First-principles data

| Crystal | Case | Functional | Remark | Result |
|---|---|---|---|---|
| a-GaZnO (Ga:Zn = 5:1) | O vacancy holding one H (charge 0; as H on metal; the missing O was bonded to 2 Ga and 1 Zn; nearest metals Ga at 1.6 Å, Zn at 2.1 Å, Ga at 2.8 Å, Ga at 3.1 Å and Ga at 3.2 Å) | DFT-HSE06 | not checked against measurements; a learned potential made the glass | energy relative to the average of the states with one more and one fewer electron (positive means this form is never stable) 1.29 eV |
| amorphous 1:2:1 indium-gallium-zinc oxide | interstitial H (charge 0; as H on metal; nearest metals Zn at 1.6 Å, Ga at 2.6 Å, Zn at 3.2 Å, Ga at 3.4 Å and In at 3.4 Å) | DFT-HSE06 | not checked against measurements; a learned potential made the glass; the structure isn't a minimum in HSE06 | ΔE vs. mean of neighbouring charge states (positive if this form is never stable, hydride at -1 only) 2.12 eV |
| a-InGaO (In:Ga = 3:1) | O vacancy with one H 3.2 Å away (charge 0; as H on metal; the missing O was bonded to 4 In; the metals nearest to the vacant site are In at 1.9 Å, In at 2.0 Å, In at 2.4 Å, In at 3.8 Å and In at 3.8 Å) | DFT-HSE06 | not checked against measurements; a learned potential made the glass; it may ionize in a larger cell | energy relative to the average of the states with one more and one fewer electron (positive means this form is never stable) 1.27 eV |
| amorphous In-Ga-Zn oxide (In:Ga:Zn = 4:1:1) | interstitial H (charge 0; as H on metal; nearest metals In at 2.2 Å, In at 2.6 Å, Ga at 2.6 Å, In at 2.7 Å and In at 3.0 Å) | DFT-HSE06 | not checked against measurements; a learned potential made the glass; the structure isn't a minimum in HSE06 | ΔE vs. mean of neighbouring charge states (positive if this form is never stable, hydride at -1 only) 2.09 eV |
| Ga<sub>2</sub>O<sub>3</sub> in the amorphous state | interstitial H (charge 0; as H on metal; nearest metals Ga at 1.8 Å, Ga at 2.3 Å, Ga at 2.7 Å, Ga at 3.0 Å and Ga at 3.0 Å) | DFT-HSE06 | not checked against measurements; a learned potential made the glass | ΔE vs. mean of neighbouring charge states (positive if this form is never stable, hydride at -1 only) 2.30 eV |
| a-InZnO (In:Zn = 1:2) | O vacancy (charge +1; the missing O was bonded to 2 In and 1 Zn; nearest metals Zn at 1.7 Å, In at 2.1 Å, In at 2.1 Å, Zn at 2.9 Å and Zn at 3.2 Å) | DFT-HSE06 | not checked against measurements; a learned potential made the glass | energy relative to the average of the states with one more and one fewer electron (positive means this form is never stable) 1.30 eV |